{"formula": "monoclinic HfO₂", "sg": "P2₁/c", "case": "Rh in an interstitial position, net spin 1 μB at charge 0 and 0 μB at charge -1", "xc": "HSE06", "remark": "one charge is never the lowest (negative U); one vibration describes it poorly; such barriers missed their lab check, and real ones can be far lower", "electron capture barrier Eb (classical, CCD, initial charge state q = 0) [eV]": 0.01, "activation barrier for capture of an electron at charge 0, Marcus model [eV]": 0.00}